{"compound": "calcium metaniobate (CaNb2O6)", "space_group": "C2/m", "method": "DFT-HSE06", "computed smallest valence-to-conduction band gap at the same k-point [eV]": 5.369, "direction-averaged hole mass m_h (harmonic mean) [m₀]": 1.379, "G_Hill [GPa]": 52.67, "isotropic Young's modulus in the Voigt–Reuss–Hill (VRH) scheme [GPa]": 134.9, "Poisson's ratio (Voigt–Reuss–Hill average)": 0.280, "v_L (polycrystal) [km s⁻¹]": 6.327}